* two-atom system of uncharged Ru and Ir in free space, lowest-energy electronic state found: scalar-relativistic r²SCAN highest occupied orbital energy (0.4 Å apart) -4.32 eV, highest occupied orbital energy (0.45 Å apart) -3.67 eV, highest occupied orbital energy (0.5 Å apart) -3.45 eV, highest occupied orbital energy (0.6 Å apart) -3.91 eV, highest occupied orbital energy (0.7 Å apart) -3.80 eV, highest occupied orbital energy (0.8 Å apart) -4.90 eV
* an isolated pair of neutral Al and Ag atoms, lowest electronic state found: scalar-relativistic r²SCAN highest occupied orbital energy (0.2 Å apart) -7.24 eV, highest occupied orbital energy (0.25 Å apart) -7.33 eV, highest occupied orbital energy (0.3 Å apart) -7.30 eV, highest occupied orbital energy (0.35 Å apart) -6.05 eV, highest occupied orbital energy (0.4 Å apart) -5.27 eV, highest occupied orbital energy (0.45 Å apart) -5.50 eV